When In for Ge in the film (site 15, with 6 Ti, 1 Ge and 1 Si as neighbours) at a contact of amorphous Ti0.50(Si,Ge)0.50 on Si0.5Ge0.5, wide sample 3 is calculated with PET-MAD (a learned potential, unrelaxed), the segregation energy from the bulk is 0.761 eV.
We ran r2SCAN (VASP, relaxed, k points: 4, spin orbit: False) on substitutional Sb on Si site 1 (3 Ge and 1 Si neighbors) in layer 2 of the a-Ti0.50(Si,Ge)0.50/Si0.5Ge0.5 interface (sample 11) and found that its segregation energy from the bulk is -0.772 eV, its shift of the electron barrier is -0.750 eV and its volume added by the dopant is 7.25 Å³.
We ran PET-MAD (a learned potential, unrelaxed) on substitutional As on Si site 4 (3 Ti and 3 Si neighbors) in layer 2 of the a-Ti0.50Si0.50/Si interface (sample 14) and found that its segregation energy from the bulk is 0.0446 eV.
We ran r2SCAN (VASP, relaxed) on the boron dopant at void site 1, surrounded by 2 Ti and 4 Si atoms, in an amorphous Ti0.50Si0.50 contact layer on silicon (wide sample 8) and found that its segregation energy from the bulk is -0.456 eV, its shift of the electron barrier is 0.0143 eV and its volume added by the dopant is 4.91 Å³.
We ran r2SCAN (VASP, relaxed) on Sb substituting for Si in plane 3 (site 4, 4 Si neighbors) at the a-Ti0.50Si0.50/Si interface, sample 14 and found that its segregation energy from the bulk is -0.727 eV, its shift of the electron barrier is -0.0907 eV and its volume added by the dopant is 10.0 Å³.
When Se for Si in plane 2 (site 2, with 4 Si as neighbours) at a contact of amorphous Ti0.33Si0.67 on Si, sample 1 is calculated with r2SCAN (VASP, relaxed), the segregation energy from the bulk is -1.75 eV, the shift of the electron barrier is -0.113 eV and the volume added by the dopant is 17.8 Å³.